Au2Rb2Cl5 in P-1, #2 by rev-vdW-DF2 → net magnetization 0.00 μB/atom
Tl3SbTe3 in P1 by r²SCAN+rVV10 → lowest optical phonon frequency at Γ 28 cm⁻¹, highest optical phonon frequency for q → 0 including the nonanalytic term 171 cm⁻¹